DFT results

Within r2SCAN meta-GGA, UReB4 (P2/m) is found to have a ρ_calc of 12.54 g cm⁻³, an energy relative to the most stable decomposition products of 77 meV atom⁻¹, a cohesive energy of 6.80 eV atom⁻¹ and a DOS(EF) of 0.39 per eV per atom. KNbTe2 (P63/mmc) was studied in optB86b-vdW, where its ρ_calc equals 5.79 g cm⁻³ and its energy relative to the most stable decomposition products equals 22 meV atom⁻¹. Lu5Si4 (P21/c) was studied in r2SCAN meta-GGA, where its ρ_calc equals 8.55 g cm⁻³, its cohesive energy equals 5.27 eV atom⁻¹ and its DOS(EF) equals 0.449 per eV per atom. In experiments on Lu5Si4 (phase not stated), the density is 8.658 g/cm³ (X-ray). TlPrF4 (Pnma) was studied in r2SCAN meta-GGA, where its ρ_calc equals 7.07 g cm⁻³ and its energy relative to the most stable decomposition products equals 3 meV atom⁻¹. vanadium dioxyfluoride (VO2F) (P2/c) was studied in r2SCAN+rVV10, where its ρ_calc equals 2.87 g cm⁻³ and its cohesive energy equals 5.52 eV atom⁻¹. Pd4Be19 (P-43m) (no spin) was studied in r2SCAN+rVV10, where its ρ_calc equals 4.65 g cm⁻³, its cohesive energy equals 4.22 eV atom⁻¹ and its DOS(EF) equals 0.146 per eV per atom. KZr10O2N9 (P-3m1) (no spin) was studied in r2SCAN meta-GGA, where its ρ_calc equals 6.72 g cm⁻³, its cohesive energy equals 6.91 eV atom⁻¹ and its DOS(EF) equals 0.219 per eV per atom. Within r2SCAN meta-GGA, ScIn2O2 (R-3m) is found to have a ρ_calc of 5.95 g cm⁻³, a cohesive energy of 5.08 eV atom⁻¹ and a DOS(EF) of 0.153 per eV per atom. Sr7Ga2Sn23O32 (P1) was studied in HSE06 hybrid DFT, where its ρ_calc equals 5.38 g cm⁻³. PrCo2Al (Pmma) was studied in r2SCAN meta-GGA, where its ρ_calc equals 6.49 g cm⁻³, its energy relative to the most stable decomposition products equals 66 meV atom⁻¹ and its DOS(EF) equals 0.57 per eV per atom. Within r2SCAN+rVV10, Sr(NO3)2 (P21/c) is found to have a ρ_calc of 2.96 g cm⁻³, an energy relative to the most stable decomposition products of 36 meV atom⁻¹ and a cohesive energy of 4.38 eV atom⁻¹. As measured, Sr(NO3)2 (Pa-3) has a density of 3 g/cm³ (290 K). KSr2La2BiCu3O10 (P-1) was studied in r2SCAN meta-GGA, where its ρ_calc equals 6.25 g cm⁻³, its energy relative to the most stable decomposition products equals 25 meV atom⁻¹ and its cohesive energy equals 5.04 eV atom⁻¹. Within r2SCAN meta-GGA, TaW4 (R-3m) is found to have a ρ_calc of 18.75 g cm⁻³, an energy relative to the most stable decomposition products of 2 meV atom⁻¹, a cohesive energy of 8.05 eV atom⁻¹ and a DOS(EF) of 0.35 per eV per atom. Within r2SCAN+rVV10, Na2CdF4 (Fd-3m) is found to have a ρ_calc of 3.89 g cm⁻³ and a cohesive energy of 3.72 eV atom⁻¹. MnHf29N40 (C2/m) was studied in r2SCAN meta-GGA, where its ρ_calc equals 10.57 g cm⁻³, its energy relative to the most stable decomposition products equals 23 meV atom⁻¹ and its cohesive energy equals 7.22 eV atom⁻¹. Within DFT-LDA, Sc2HfCO2 (P63/mmc) is found to have a ρ_calc of 7.73 g cm⁻³, an energy relative to the most stable decomposition products of 248 meV atom⁻¹ and a DOS(EF) of 0.08 per eV per atom. Zr3O (R-3c) was studied in r2SCAN meta-GGA, where its ρ_calc equals 6.68 g cm⁻³, its energy relative to the most stable decomposition products equals -13 meV atom⁻¹, its cohesive energy equals 6.50 eV atom⁻¹ and its DOS(EF) equals 0.34 per eV per atom. LiCdAlTe3 (C2221) was studied in r2SCAN+rVV10, where its ρ_calc equals 4.70 g cm⁻³ and its cohesive energy equals 3.09 eV atom⁻¹. BiZn7O3F13 (P21/m) was studied in r2SCAN+rVV10, where its ρ_calc equals 5.70 g cm⁻³, its energy relative to the most stable decomposition products equals 39 meV atom⁻¹ and its cohesive energy equals 3.76 eV atom⁻¹. Within r2SCAN meta-GGA, LiAgGa2O4 (P-3m1) is found to have a ρ_calc of 6.38 g cm⁻³, an energy relative to the most stable decomposition products of 21 meV atom⁻¹ and a cohesive energy of 4.48 eV atom⁻¹. CaGeO3 perovskite (Pnma) was studied in r2SCAN meta-GGA, where its ρ_calc equals 5.15 g cm⁻³, its energy relative to the most stable decomposition products equals 65 meV atom⁻¹ and its cohesive energy equals 5.37 eV atom⁻¹. Experiment gives it a density of 5.17 g/cm³ (perovskite). smithsonite (ZnCO3) (R-3c) was studied in r2SCAN meta-GGA, where its ρ_calc equals 4.46 g cm⁻³, its energy relative to the most stable decomposition products equals -100 meV atom⁻¹ and its cohesive energy equals 5.10 eV atom⁻¹. As measured, it has a density of 4.4 g/cm³ (smithsonite). Within DFT (PBEsol), HfZn (Cmcm) is found to have a ρ_calc of 11.43 g cm⁻³, an energy relative to the most stable decomposition products of 25 meV atom⁻¹ and a DOS(EF) of 0.87 per eV per atom. K3GeTe3 (C2/c) was studied in r2SCAN+rVV10, where its ρ_calc equals 3.70 g cm⁻³, its energy relative to the most stable decomposition products equals -48 meV atom⁻¹ and its cohesive energy equals 3.00 eV atom⁻¹.